Simulation summary

We ran ωB97M-V/SMD//B3LYP-D4 on the aqueous cleavage of the Si-O bond of Si-OH at a bridgehead of the cage Si(OSiH2O)3SiH (a cluster model of SiO2) by water (helped by H3PO4) (3 further explicit waters, etchant at 1 mol/L, associative path) (remark: this method missed its lab check) and found that its Gibbs free energy barrier at 25 °C (largest rise from the reactants or any preceding minimum) is 79.4 kJ/mol, its common logarithm of the transition-state theory (TST) rate per bond per second in 1 molar etchant at 25 °C is -1.1 and its common logarithm of the per-bond second-order rate constant k_2 in L mol⁻¹ s⁻¹ (Eyring theory, 25 °C, infinite dilution) is -1.1.